Computed values

We ran r2SCAN+rVV10 on AgCo2InTe6 (space group R-3m, #166) and found that its volume is 24.5 Å³/atom.